Calculated properties

Q: What does r²SCAN give for Sc4C2F (space group R-3m)?
A: The density of electronic states g(E) within roughly 0.2 eV on either side of the Fermi level is 0.603 states/eV per atom, the elastic stiffness coefficient c$_{11}$ is 218.5 GPa, the elastic stiffness coefficient c$_{12}$ is 69.37 GPa, the elastic stiffness coefficient c$_{13}$ is 33.60 GPa, the elastic stiffness coefficient c$_{33}$ is 160.2 GPa and the elastic stiffness coefficient c$_{44}$ is -4.02 GPa.

Q: What does HSE06 give for Hg2SiTe4 (space group I-4)?
A: The calculated widest band gap in the vicinity of the Fermi level is 1.323 eV and the calculated gap between the highest occupied and lowest unoccupied levels is 1.323 eV.

Task: estimate the HSE06+D3(BJ) result for a Bi dopant on a Te site in Cu$_2$Te (copper(I) telluride) (space group C2/m) (sublattice concentration 1/8).
Answer: density of electronic states g(E) within roughly 0.4 eV on either side of the Fermi level 0.182 states/eV per atom

Q: What does HSE06 give for a (001) film of MnNi$_2$ (~11 Å slab cut parallel to {100} of the cubic parent structure, with Pd occupying the outermost Mn sites)?
A: The calculated E$_{gap}$ is 0.0 eV.